* Si on Hf's site in a stack of monoclinic HfO2(001) between TaC(001) electrodes, 3.2 Å from the electrode's outer plane at interface 1, in the monoclinic HfO2, at a site bonded to 1 C + 5 O, 7.5×10¹³ per cm²: r2SCAN meta-GGA (remark: one site in one model; the defect moves or rebonds away from this site; includes another atom's leaving its site) Bader electron transfer from the defect to the electrode -0.68, distance from the Si atom to its nearest bonded neighbour, O 1.660 Å, Bader charge on Si 2.02 e